DFT results

formula, symmetry, method, density of states N(E) averaged over approximately EF ± 0.2 eV [states/eV per atom]
Mg2TlAl, F-43m, DFT-PBEsol, 0.420